Computed values

Within PET-OMAD-S (machine-learned potential), intermetallic HfZr3Pt8 in Immm, no. 71 is found to have a lowest Γ-point phonon frequency excluding acoustic modes (imaginary reported as negative) of -27.02 cm^-1.